Simulation summary

crystal; symmetry; case; theory; result
Mn4HgGaC2; P-6m2; spins ferromagnetic; WC; "density of states within about 0.2 eV of the Fermi level 0.539 states/eV per atom; spin polarisation near the Fermi level -20.34 %; largest spin moment on one atom 2.057 μB"
ordered Zn0.875Hg0.125Se0.875Te0.125; P3m1, no. 156; uniaxial [0001] strain of -1%; DFT (PBEsol); volume 23.7 Å³/atom